Simulation summary

MnAl₂Te₄ [P4̄2m] by r2SCAN+rVV10 shifted to the HSE06 gap => calculated onset above band gap 0.37 eV, onset of direct absorption at 10 per μm 3.29 eV, direct absorption at 589 nm 0.13 per μm, efficiency of an ideal solar cell 0.5 μm thick by direct absorption 13.9 %
TmAc₃P₂N₆ [P3̄m1] by r2SCAN shifted to the HSE06 gap (remark: 4f levels left out) => calculated onset above band gap 0.31 eV, onset of direct absorption at 10 per μm 2.93 eV, direct absorption at 589 nm 0.00 per μm, efficiency of an ideal solar cell 0.5 μm thick by direct absorption 14.1 %
CsAgHgSe₂ [Cmme] by r2SCAN+rVV10 shifted to the HSE06 gap => calculated onset above band gap 0.50 eV, onset of direct absorption at 10 per μm 2.80 eV, direct absorption at 589 nm 0.00 per μm, efficiency of an ideal solar cell 0.5 μm thick by direct absorption 10.8 %
Fe₂VCl₈ [C2/m] by r2SCAN+U+rVV10 shifted to the HSE06 gap => calculated onset above band gap 0.27 eV, onset of direct absorption at 10 per μm 2.21 eV, direct absorption at 589 nm 0.014 per μm, efficiency of an ideal solar cell 0.5 μm thick by direct absorption 13.6 %
RbC₃O₃ [C2/m] by r2SCAN shifted to the HSE06 gap => calculated onset above band gap 0.00 eV, onset of direct absorption at 10 per μm 1.63 eV, efficiency of an ideal solar cell 0.5 μm thick by direct absorption 30.4 %
NaPtF5 [C2/c] by r2SCAN shifted to the HSE06 gap => calculated onset above band gap 0.75 eV, onset of direct absorption at 10 per μm 3.62 eV, direct absorption at 589 nm 0.00 per μm, efficiency of an ideal solar cell 0.5 μm thick by direct absorption 4.1 %
YAcCr₂O₈ [F222] by r2SCAN+U shifted to the HSE06 gap => calculated onset above band gap 0.17 eV, onset of direct absorption at 10 per μm 2.39 eV, direct absorption at 589 nm 0.00 per μm, efficiency of an ideal solar cell 0.5 μm thick by direct absorption 12.5 %
Na3Bi3US8 [R-3m] by r2SCAN+rVV10 shifted to the HSE06 gap => calculated onset above band gap 0.67 eV, onset of direct absorption at 10 per μm 4.12 eV, direct absorption at 589 nm 0.00 per μm, efficiency of an ideal solar cell 0.5 μm thick by direct absorption 6.1 %
C₁₉H₉F₆O₃P [R3̄c] by r2SCAN+rVV10 shifted to the HSE06 gap => calculated onset above band gap 0.00 eV, onset of direct absorption at 10 per μm 2.70 eV, direct absorption at 589 nm 0.00 per μm, efficiency of an ideal solar cell 0.5 μm thick by direct absorption 9.8 %
BaTb₂Te₄ [Pnma] by r2SCAN+rVV10 shifted to the HSE06 gap (remark: 4f levels left out) => calculated onset above band gap 0.74 eV, onset of direct absorption at 10 per μm 2.66 eV, direct absorption at 589 nm 1.1 per μm, efficiency of an ideal solar cell 0.5 μm thick by direct absorption 14.7 %
Tl3Fe2Br8 [P1] by r2SCAN+U+rVV10 shifted to the HSE06 gap => calculated onset above band gap 0.06 eV, onset of direct absorption at 10 per μm 3.34 eV, direct absorption at 589 nm 0.00 per μm, efficiency of an ideal solar cell 0.5 μm thick by direct absorption 17.3 %
BaSrMnTe₃ [Pnma] by r2SCAN+rVV10 shifted to the HSE06 gap => calculated onset above band gap 0.45 eV, onset of direct absorption at 10 per μm 2.96 eV, direct absorption at 589 nm 0.00 per μm, efficiency of an ideal solar cell 0.5 μm thick by direct absorption 10.9 %
Ba4Nb2TcO12 [R3m] by r2SCAN shifted to the HSE06 gap => calculated onset above band gap 0.07 eV, onset of direct absorption at 10 per μm 1.62 eV, direct absorption at 589 nm 0.00 per μm, efficiency of an ideal solar cell 0.5 μm thick by direct absorption 12.6 %
La2HgO2S2 [P42/nmc] by r2SCAN shifted to the HSE06 gap => calculated onset above band gap 0.04 eV, onset of direct absorption at 10 per μm 3.34 eV, direct absorption at 589 nm 0.00 per μm, efficiency of an ideal solar cell 0.5 μm thick by direct absorption 8.8 %
Gd₃InS₆ [Pnnm] by r2SCAN shifted to the HSE06 gap => calculated onset above band gap 0.56 eV, onset of direct absorption at 10 per μm 3.11 eV, direct absorption at 589 nm 0.74 per μm, efficiency of an ideal solar cell 0.5 μm thick by direct absorption 15.4 %
MgCr₂V₂S₈ [Imm2] by r2SCAN shifted to the HSE06 gap => calculated onset above band gap 0.04 eV, onset of direct absorption at 10 per μm 1.06 eV, direct absorption at 589 nm 19 per μm, efficiency of an ideal solar cell 0.5 μm thick by direct absorption 23.8 %